Computed values

| formula | case | method | remark | transition level ε(1+/2+) measured from the VBM [eV] | rate of change with pressure of E_T − E_V for the (+2/+1) level [meV/GPa] | rate of change with pressure of E_C − E_T for the (+2/+1) level [meV/GPa] |
|---|---|---|---|---|---|---|
| monoclinic Ga2O3 | complex of a Zr substitutional on Ga and a native O interstitial, in its lowest form at each charge | DD-r²SCAN | the pair may not be bound; not checked against measurements | 1.51 | -5 | 50 |